DFT results

[DFT (r2SCAN)] Cd5Hg2S6Se in Imm2, +2% uniaxial strain along [100] (remark: without LO-TO splitting): top optical phonon = 280 cm-1
[DFT (PBEsol)] ordered In0.5Al0.5Te in I4/mcm (remark: without LO-TO splitting): top optical phonon = 329 cm-1
[SevenNet-0 (machine-learned potential)] TiOsCoGa in F-43m, on the lattice of TiFeCoGa (remark: without LO-TO splitting): top optical phonon = 238 cm-1
[PET-OMat-S (machine-learned potential)] ScPtPd2 in P4/mmm, at 10 GPa (remark: without LO-TO splitting): top optical phonon = 239 cm-1
[r2SCAN+D3(BJ)] As4Se3 in R-3m, at 4.5 GPa (remark: without LO-TO splitting): top optical phonon = 279 cm-1
[CHGNet 0.3.0 (machine-learned potential)] La2FeZnO6 in R-3, at 15 GPa (remark: without LO-TO splitting): top optical phonon = 613 cm-1
[HISS] ordered Sc0.5Al0.5N in Cm, on the lattice of ScGaN2 (remark: without LO-TO splitting): top optical phonon = 745 cm-1
[DFT (PBEsol)] ordered Na0.5Li1.5O in P-4m2 (remark: without LO-TO splitting): top optical phonon = 610 cm-1
[hybrid DFT (HSE06)] ordered Mg0.25Zn0.75Se in R3m, on the lattice of CdZn3Se4 (remark: without LO-TO splitting): top optical phonon = 308 cm-1
[r2SCAN+rVV10] GeClBr in C2/m, at 1 GPa (remark: without LO-TO splitting): top optical phonon = 273 cm-1
[DFT (r2SCAN)] NbRuRhCu in Pmmm, on the lattice of NbRuNiCu (remark: without LO-TO splitting): top optical phonon = 266 cm-1
[DFT (PBEsol)] Hf3ZrIn2C2 in P3m1 (remark: without LO-TO splitting): top optical phonon = 608 cm-1